* Nb2CN [R-3m]: DFT (r2SCAN) formation enthalpy -0.9 eV atom⁻¹
* FeB4N4 [R-3m]: DFT (r2SCAN) (remark: the magnetic order is undecided) magnetic moment 0.3 μB/atom
* InSnTe [R-3m], (0001) facet: r2SCAN+rVV10 surface energy per unit area 0.1 J m⁻²
* Bi2O2(SO3) [P-1]: r2SCAN+rVV10 mass density 8.01 g/cm³, energy above the lowest-energy combination of other phases 61 meV per atom, cohesive energy of the solid 4.22 eV atom⁻¹
* Nb5Se8 [C2/m]: r2SCAN+rVV10 mass density 6.72 g/cm³, energy above the lowest-energy combination of other phases 36 meV per atom, cohesive energy of the solid 5.26 eV atom⁻¹, electronic DOS g(E_F) 0.28 per eV per atom
* CoGaNbO6 [Pc]: r2SCAN+U volume 10 Å³ per atom
* Ag2HgGeTe4 [I-4]: r2SCAN+rVV10 mass density 6.55 g/cm³, energy above the lowest-energy combination of other phases 7 meV per atom, cohesive energy of the solid 2.73 eV atom⁻¹
* Ag4PtSe3 [P-1]: r2SCAN+rVV10 formation enthalpy -0.2 eV atom⁻¹
* NaCuTe [F-43m]: hybrid DFT (HSE06) computed direct band gap 1.70 eV, computed fundamental gap including spin–orbit effects 1.46 eV
* FeNi2Sn3 [Cmmm]: DFT (r2SCAN) mass density 8.37 g/cm³, cohesive energy of the solid 3.97 eV atom⁻¹, electronic DOS g(E_F) 0.462 per eV per atom
* Zr2Cr3Si5 [P6_3/mmc]: DFT (r2SCAN) computed band gap 0.0 eV
* ZnSc2O3(TeO3) [P21/c], no spin: r2SCAN+rVV10 volume 12 Å³ per atom